Calculated properties

## V_O–N complex (2 N in place of 2 O next to the vacancy) near the a-SiO$_2$/a-InGaZnO$_4$ interface in model 2, z = 1.2 Å into amorphous InGaZnO$_4$, with z = 0 at interface 1
HSE results
remark: one site in one model; shallow levels aren't counted; includes a wider rearrangement of the stack
stable charge state q at E$_F$ = E$_V$ (amorphous InGaZnO$_4$): 3 e
charge state of lowest formation energy at the conduction band minimum of amorphous InGaZnO$_4$: 0.00 e